Computed values

Within ωB97M-V/SMD//B3LYP-D4, the fourth transition state in the aqueous cleavage of the Ga-O bond of Ga(OH)2(H2O)-OSi(OH)3 (a cluster model of a silicate of Ga) by H2O2 (keeping its O-O bond) (3 further explicit waters, etchant at 1 mol/L, a path on which the metal first binds the new group; at this point: Ga-O breaks) is found to have a Wiberg bond index of the Ga–O bond to the leaving group of 0.11, a q_IAO(central Ga) of 1.36 e and an IAO charge on the leaving O of -0.90 e.